| formula | space group | system | method | remark | result |
|---|---|---|---|---|---|
| ordered ZnGeAs0.5P1.5 | C2, no. 5 | - | r2SCAN | signs depend on the cell's orientation | piezoelectric coefficient d34 0.9 pC/N; piezoelectric coefficient d36 0.4 pC/N |
| AgCuHgSiSe4 | I-4, no. 82 | - | r²SCAN + spin-orbit coupling | The undoped crystal's own electrons and holes change the coefficient by 10 μV/K or more up to 10¹⁸ per cm³ at 300 K, up to 10¹⁹ at 600 K and up to 10²⁰ at 900 K, and the second set's often at heavier doping and lower temperature too. Those values, of which some even have their sign reversed, hang on the gap, and on giving electrons and holes the same relaxation time. r2SCAN usually makes a gap too narrow. HSE06 gives these bands a gap of 0.80 eV | intrinsic carrier density at 300 K 1.8e+17 per cm³; intrinsic carrier density at 600 K 2.8e+18 per cm³; intrinsic carrier density at 900 K 1.2e+19 per cm³ |
| Sn3SbF9 | Pbcm, no. 57 | - | r2SCAN | - | avg. on-site spring constant k of Sn 164 N/m; avg. on-site spring constant k of Sb 311 N/m; avg. on-site spring constant k of F 86 N/m |
| FeSi4P4 | P1 | - | r2SCAN | - | maximum thickness-shear electromechanical coupling coefficient k² 0.3 %; maximum clamped-film piezoelectric constant e31,f 0.21 C/m²; maximum piezoelectric energy-harvesting figure of merit (FOM) 0.2 GPa |
| TiNiSi-type TiPtGe | - | - | r²SCAN + spin-orbit coupling | The undoped crystal's own electrons and holes change the coefficient by 10 μV/K or more up to 10²⁰ per cm³ at 300 K, up to 10²¹ at 600 K and up to 10²¹ at 900 K, and the second set's often at heavier doping and lower temperature too. Those values hang on the overlap, and on giving electrons and holes the same relaxation time. HSE06 gives these bands no gap | intrinsic a-axis thermopower at 300 K 50 uV/K; intrinsic a-axis thermopower at 600 K 54 uV/K; intrinsic a-axis thermopower at 900 K 47 uV/K; intrinsic b-axis thermopower at 300 K 6 uV/K; intrinsic b-axis thermopower at 600 K -6 uV/K; intrinsic b-axis thermopower at 900 K 5 uV/K |
| Sr3BiO3Cl3 | Pnma, no. 62 | - | r2SCAN | - | isochoric specific heat capacity (298 K) 0.357 J g⁻¹ K⁻¹ |
| Pt2GaCrO8 | Cmmm | at 600 K | r2SCAN | - | median mean free path of heat-carrying phonons 32 nm; v_median of heat-carrying phonons 3.7 km s⁻¹; κ-weighted median phonon relaxation time 8.1 ps |
| Sr4CoTaO8 | Cmmm | - | r²SCAN+U | - | root-mean-square displacement of strontium atoms along a at 298 K 0.081 Å; Sr rms displacement from equilibrium along b, ⟨u_b²⟩^(1/2), at 298 K 0.066 Å; Sr c-axis RMS displacement at 298 K 0.080 Å; root-mean-square displacement of cobalt atoms along a at 298 K 0.049 Å; Co rms displacement from equilibrium along b, ⟨u_b²⟩^(1/2), at 298 K 0.058 Å; Co c-axis RMS displacement at 298 K 0.049 Å |
| TaRhSi | Pnma | holes | HSE06 + spin-orbit coupling | - | S (900 K, doping 1e+18 cm⁻³) 2 uV/K; S (900 K, doping 1e+19 cm⁻³) 2 uV/K; S (900 K, doping 1e+20 cm⁻³) 4 uV/K; S (900 K, doping 1e+21 cm⁻³) 12 uV/K |
| TbCl2F | C2/c, no. 15 | absolute temperature 300 K | r2SCAN | - | grain-interior phonon thermal conductivity parallel to a at 100 nm grain size 2.1 W/(m K); lattice contribution to the thermal conductivity along b within one grain of size 100 nm 1.6 W/(m K); lattice thermal conductivity along the c axis within a single 100 nm grain 2.4 W/(m K) |
| ordered AgAlTe0.5S1.5 | C2, no. 5 | p-type conduction | r²SCAN + spin-orbit coupling | - | S (900 K, doping 1e+18 cm⁻³) 814 uV/K; S (900 K, doping 1e+19 cm⁻³) 615 uV/K; S (900 K, doping 1e+20 cm⁻³) 417 uV/K; S (900 K, doping 1e+21 cm⁻³) 218 uV/K |
| Zn2InSbO6 | R3, no. 146 | - | r2SCAN | - | centroid of the Zn-projected phonon DOS 173 cm-1; centroid of the In-projected phonon DOS 175 cm-1; centroid of the Sb-projected phonon DOS 240 cm-1; centroid of the O-projected phonon DOS 446 cm-1 |
| GaTiSbO6 | P4_2nm, no. 102 | - | r2SCAN | - | largest longitudinal component of the piezoelectric stress tensor in any direction 0.30 C/m²; piezoelectric coefficient d33 maximized over crystal orientation 1.0 pC/N; maximum shear piezoelectric coefficient d 1.9 pC/N; unsigned hydrostatic piezo coefficient dh 1.2 pC/N; maximum g33 over all directions 4.9 mV m/N; maximum piezoelectric coupling k² for the thickness mode 0.1 % |
| trigonal V6C5 | - | absolute temperature 600 K | r2SCAN | - | cubic anharmonicity of the forces at classical thermal amplitudes as a percentage of the harmonic term 15; % of heat-carrying phonon scattering from 4ph processes 4; percent of lattice heat conduction due to interband phonon tunneling 5 |
| CaMn2P2 | P-3m1, no. 164 | - | r²SCAN and PBEsol+U | - | static εr 14.9 |
| Mg6MnSe8 | Fm-3m, no. 225 | absolute temperature 600 K | r2SCAN | - | cubic anharmonicity of the forces at classical thermal amplitudes as a percentage of the harmonic term 29; % of heat-carrying phonon scattering from 4ph processes 14; percent of lattice heat conduction due to interband phonon tunneling 20 |